Simulation summary

Q: What does Boltzmann equation in r²SCAN+U+rVV10 give for A-site-ordered perovskite NdCu3Fe4O12?
A: The mean phonon linewidth normalized by frequency (Γ/ω) at T = 300 K in r2SCAN+U with dispersion corrections is 1.42 %.